Computed values

crystal	symmetry	theory	density of states within about 0.2 eV of the Fermi energy [states/eV per atom]	mean carrier speed at the Fermi energy [10⁵ m/s]
NiAs-type niobium(II) sulfide	P63/mmc, #194	MS2	0.645	5.599